Simulation summary

Ni6TlAlN2 (P4/mmm) / PBEsol / calculated band-gap energy: 0.00 eV
trigonal ordered Mg0.5Zn0.5O (P3m1), uniaxial strain ε = -0.8% along [0001] / HSE06@PBE / calculated band-gap energy: 3.33 eV; vs experiment: Mg0.5Zn0.5O (alloy): band gap = 4.5 eV (film, metastable solid solution)
tetragonal Cu1 Li2 Na1 O2 (I4mm) / PBE / calculated band-gap energy: 2.56 eV
cubic antiperovskite Ba3NAs / PBE0 / calculated band-gap energy: 0.86 eV
t-ZrO2, uniaxial strain ε = -3% along [001] / GW (G₀W₀@PBE) / calculated band-gap energy: 5.15 eV; vs experiment: unstrained ZrO2 (tetragonal, P42/nmc): band gap = 5.8 eV
Si2CGe (R3m) / r2SCAN+D3(BJ) / calculated band-gap energy: 0.00 eV
orthorhombic Ag3 Cu2 Sn1 (Amm2), at 1.5 GPa / PBEsol / calculated band-gap energy: 0.00 eV
I1 Te1, free-standing 2D crystal, +0.75% in-plane biaxial strain / HSE06@PBE / calculated band-gap energy: 1.52 eV
In2GaAlSb4 (R3m) / PBE+D2 / calculated band-gap energy: 0.00 eV
monoclinic Bi2 Na3 (C2/c), uniaxial strain ε = +2.4% along [100] / PBE+D3(BJ) / calculated band-gap energy: 0.00 eV
Al4P2AsSb (P-42m), -3.6% uniaxial strain along [110], other dimensions held / PBE / calculated band-gap energy: 0.28 eV
orthorhombic As1 O4 Ta1 (Pmn21), same cell size and shape as SbTaO4 / PBE0@PBE / calculated band-gap energy: 4.23 eV